{"compound": "ZnSe (zinc selenide)", "system": "vacancy–H complex (V_Zn–H_i), charge -1, atom: Zn with 4 Se at 2.40 to 2.49 Å, 3.9 Å from the defect", "method": "r²SCAN ΔSCF", "remark": "such values missed their lab check, which had only other elements", "ΔEB(Zn 2p) relative to the perfect crystal [eV]": -0.51, "initial-state term of ΔEB(Zn 2p) (defective minus perfect crystal) [eV]": -0.52, "core-hole screening component of the zinc 2p XPS chemical shift vs. the defect-free crystal [eV]": 0.01}
{"compound": "non-crystalline In–Ga–Zn oxide with [In]:[Ga]:[Zn] = 3:1:2", "system": "interstitial H (charge 0; as H on metal; nearest metals Zn at 1.7 Å, Zn at 1.9 Å, In at 2.7 Å, Ga at 3.1 Å and In at 3.3 Å)", "method": "hybrid DFT (HSE06)", "remark": "not checked against measurements; a learned potential made the glass; the structure isn't a minimum in HSE06", "energy gained per defect on disproportionation into the two neighbouring charge states, positive if this form is never stable, hydride only at -1 [eV]": 1.88}